DFT results

With PBE0-D3(BJ)/SMD//B3LYP-D4 with no outer waters and a literature proton hydration energy, we obtain for the protolytic equilibrium [Zn(C4H4O6)(H2O)5] ⇌ H⁺ + [Zn(C4H4O6)(OH)(H2O)3]⁻ + H2O in aqueous medium (ligand, in any protonation state: L-tartrate) (remark: the same calculation in ωB97M-V/SMD missed its lab check; the method's mean absolute error on like measurements is 4.1 log units) a pK_a at 25 °C of 12.3.
Calculations on H⁺ release from aqueous [PbCl(H2O)3]⁺ to form dissolved [PbCl(OH)(H2O)2] with DLPNO-CCSD(T)/CBS//B3LYP-D4 plus ωB97M-V/SMD solvation with no outer waters and a literature proton hydration energy (remark: the same calculation in ωB97M-V/SMD missed its lab check; the method's mean absolute error on like measurements is 4.4 log units) yield a pK_a at 25 °C of 8.6.
Calculations on the aqueous equilibrium [NbO(H2PO4)(OH)2(H2O)2] ⇌ [NbO(HPO4)(OH)2(H2O)]⁻ + H2O + H⁺ (ligand, in any protonation state: phosphate) with LC-ωPBE-D3(BJ)/SMD//B3LYP-D4 with no outer waters and a literature proton hydration energy (remark: the same calculation in ωB97M-V/SMD missed its lab check; the method's mean absolute error on like measurements is 4.1 log units) yield a pK_a at 25 °C of 0.9.
With LC-ωPBE-D3(BJ)/SMD//B3LYP-D4 with no outer waters and a literature proton hydration energy, we obtain for [Fe(CH3N5)(OH)(H2O)4]²⁺(aq) ⇌ [Fe(CH3N5)(OH)2(H2O)3]⁺(aq) + H⁺(aq) (ligand, in any protonation state: 5-aminotetrazolate) (remark: the same calculation in ωB97M-V/SMD missed its lab check; the method's mean absolute error on like measurements is 4.1 log units) a pK_a at 25 °C of 2.0.
With ωB97M-V/C-PCM//B3LYP-D4 with no outer waters and a literature proton hydration energy, we obtain for the aqueous equilibrium [AlCl(H2O)5]²⁺ ⇌ [AlCl(OH)(H2O)4]⁺ + H⁺ (remark: the same calculation in ωB97M-V/SMD missed its lab check) a pK_a at 25 °C of -5.8.
With ωB97M-V/SMD//B3LYP-D4 with 12 explicit outer waters plus a DLPNO-CCSD(T) correction found without them, we obtain for the aqueous deprotonation with ligand loss [Al(C4H4O6)(H2O)4]⁺ → [Al(C4H3O6)(H2O)3] + H2O + H⁺ (ligand, in any protonation state: L-tartrate) (remark: the same calculation in ωB97M-V/SMD missed its lab check; the method's mean absolute error on like measurements is 1.9 log units) a pK_a at 25 °C of 3.0.
Calculations on H⁺ release from aqueous [Se(OH)3]⁺ to form dissolved [SeO(OH)2] with ωB97M-V/SMD//B3LYP-D4 with no outer waters and a literature proton hydration energy (remark: this method missed its lab check; the method's mean absolute error on like measurements is 4.1 log units) yield a pK_a at 25 °C of -8.7 and a standard reaction Gibbs energy at 25 °C of -49.8 kJ mol⁻¹.
Calculations on the aqueous equilibrium [RuF(OH)3(H2O)2] ⇌ [RuF(OH)4(H2O)]⁻ + H⁺ with ωB97M-V/SMD//B3LYP-D4 with no outer waters and a literature proton hydration energy (remark: this method missed its lab check; the method's mean absolute error on like measurements is 4.1 log units) yield a pK_a at 25 °C of 5.5 and a standard reaction Gibbs energy at 25 °C of 31.2 kJ mol⁻¹.
Calculations on the reaction [Co(NH3)3(H2O)3]³⁺ ⇌ [Co(NH3)3(OH)(H2O)2]²⁺ + H⁺ in aqueous solution with LC-ωPBE-D3(BJ)/SMD//B3LYP-D4 with no outer waters and a literature proton hydration energy (remark: the same calculation in ωB97M-V/SMD missed its lab check; the method's mean absolute error on like measurements is 4.1 log units; a species may have a lower form) yield a pK_a at 25 °C of 1.5.
With PBE0-D3(BJ)/SMD//B3LYP-D4 with no outer waters and a literature proton hydration energy, we obtain for HCO3⁻ = CO3²⁻ + H⁺ in water (ligand, in any protonation state: carbonate) (remark: the same calculation in ωB97M-V/SMD missed its lab check; the method's mean absolute error on like measurements is 3.8 log units) a pK_a at 25 °C of 20.5.
Calculations on [Ru(C2H3O2)(H2O)5]²⁺(aq) ⇌ [Ru(C2H3O2)(OH)(H2O)4]⁺(aq) + H⁺(aq) (ligand, in any protonation state: acetate) with PBE0-D3(BJ)/SMD//B3LYP-D4 with 12 explicit outer waters (remark: the same calculation in ωB97M-V/SMD missed its lab check; the method's mean absolute error on like measurements is 2.2 log units; a structure keeps a stray imaginary mode) yield a pK_a at 25 °C of 1.5.
Calculations on the aqueous equilibrium [VO(C2HO4)(OH)(H2O)2]⁺ ⇌ [VO(C2O4)(OH)(H2O)2] + H⁺ (ligand, in any protonation state: oxalate) with r²SCAN-D4/SMD//B3LYP-D4 with no outer waters and a literature proton hydration energy (remark: the same calculation in ωB97M-V/SMD missed its lab check; the method's mean absolute error on like measurements is 4.0 log units) yield a pK_a at 25 °C of -11.5.
With ωB97M-V/C-PCM//B3LYP-D4 with no outer waters and a literature proton hydration energy, we obtain for the aqueous equilibrium [MnCl(H2O)5]⁺ ⇌ [MnCl(OH)(H2O)4] + H⁺ (remark: the same calculation in ωB97M-V/SMD missed its lab check; a structure keeps a stray imaginary mode) a pK_a at 25 °C of 11.5.
Calculations on the aqueous equilibrium [ScF(H2O)5]²⁺ ⇌ [ScF(OH)(H2O)4]⁺ + H⁺ with ωB97M-V/SMD//B3LYP-D4 with 12 explicit outer waters plus a DLPNO-CCSD(T) correction found without them (remark: the same calculation in ωB97M-V/SMD missed its lab check; the method's mean absolute error on like measurements is 1.9 log units) yield a pK_a at 25 °C of 2.5.
With LC-ωPBE-D3(BJ)/SMD//B3LYP-D4 with no outer waters and a literature proton hydration energy, we obtain for the aqueous acid–base equilibrium [Zn(C2H6O7P2)(H2O)4] ⇌ H⁺ + [Zn(C2H5O7P2)(H2O)4]⁻ (ligand, in any protonation state: 1-hydroxyethane-1,1-diphosphonate) (remark: the same calculation in ωB97M-V/SMD missed its lab check; the method's mean absolute error on like measurements is 4.1 log units) a pK_a at 25 °C of 5.1.
With PBE0-D3(BJ)/SMD//B3LYP-D4 with no outer waters and a literature proton hydration energy, we obtain for the aqueous acid–base equilibrium [WO(C6H6O7)(OH)2] ⇌ H⁺ + [WO2(C6H6O7)(OH)]⁻ (ligand, in any protonation state: citrate) (remark: the same calculation in ωB97M-V/SMD missed its lab check; the method's mean absolute error on like measurements is 4.1 log units) a pK_a at 25 °C of 1.1.
Calculations on the aqueous acid–base equilibrium [Co(OH)3(H2O)3] ⇌ H⁺ + [Co(OH)4(H2O)2]⁻ with PBE0-D3(BJ)/SMD//B3LYP-D4 with no outer waters and a literature proton hydration energy (remark: the same calculation in ωB97M-V/SMD missed its lab check; the method's mean absolute error on like measurements is 4.1 log units) yield a pK_a at 25 °C of 13.6.
Calculations on H⁺ release from aqueous [CoCl2(H2O)4]⁺ to form dissolved [CoCl2(OH)(H2O)3] with DLPNO-CCSD(T)/CBS//B3LYP-D4 plus ωB97M-V/SMD solvation with no outer waters and a literature proton hydration energy (remark: the same calculation in ωB97M-V/SMD missed its lab check; the method's mean absolute error on like measurements is 4.4 log units; a closed shell was kept, though an open one is lower; a large T1 diagnostic) yield a pK_a at 25 °C of -0.1.
Calculations on the aqueous equilibrium [Bi(H2O)8]³⁺ ⇌ [Bi(OH)(H2O)5]²⁺ + 2 H2O + H⁺ with ωB97M-V/SMD//B3LYP-D4 with 12 explicit outer waters plus a DLPNO-CCSD(T) correction found without them (remark: the same calculation in ωB97M-V/SMD missed its lab check; the method's mean absolute error on like measurements is 1.9 log units) yield a pK_a at 25 °C of 0.9.
Calculations on the aqueous acid–base equilibrium [MoO2Cl2(H2O)2] ⇌ H⁺ + [MoO2Cl2(OH)(H2O)]⁻ with ωB97M-V/C-PCM//B3LYP-D4 with no outer waters and a literature proton hydration energy (remark: the same calculation in ωB97M-V/SMD missed its lab check) yield a pK_a at 25 °C of -2.8.
Calculations on H⁺ release from aqueous [Sb(OH)4(H2O)2]⁺ to form dissolved [Sb(OH)5(H2O)] with r²SCAN-D4/SMD//B3LYP-D4 with 12 explicit outer waters (remark: the same calculation in ωB97M-V/SMD missed its lab check; the method's mean absolute error on like measurements is 2.6 log units) yield a pK_a at 25 °C of -1.7.
With PBE0-D3(BJ)/SMD//B3LYP-D4 with 12 explicit outer waters, we obtain for the acid dissociation C2H9N2⁺ ⇌ C2H8N2 + H⁺ in water (ligand, in any protonation state: ethylenediamine) (remark: the method's mean absolute error on like measurements is 1.6 log units; a structure keeps a stray imaginary mode) a pK_a at 25 °C of 9.2.
With LC-ωPBE-D3(BJ)/SMD//B3LYP-D4 with no outer waters and a literature proton hydration energy, we obtain for the solution-phase equilibrium [Ta(O2)2(OH)2(H2O)]⁻ ⇄ [Ta(O2)2(OH)3]²⁻ + H⁺ (solvent: water) (ligand, in any protonation state: peroxide) (remark: the same calculation in ωB97M-V/SMD missed its lab check; the method's mean absolute error on like measurements is 4.1 log units) a pK_a at 25 °C of 10.1.
Calculations on the solution-phase equilibrium [TeO(OH)5]⁻ ⇄ [TeO2(OH)4]²⁻ + H⁺ (solvent: water) with PBE0-D3(BJ)/SMD//B3LYP-D4 with no outer waters and a literature proton hydration energy (remark: the same calculation in ωB97M-V/SMD missed its lab check; the method's mean absolute error on like measurements is 4.1 log units) yield a pK_a at 25 °C of 17.0.